Calculated properties

BaSrMn2O6 (P-6m2), ↑↓↑↓ spin stacking of (0001) planes
functional: PBEsol+U
remark: doubtful: it includes the strain energy of another functional's geometry
energy referenced to the solution from a ferromagnetic initial guess: -121.5 meV per Mn atom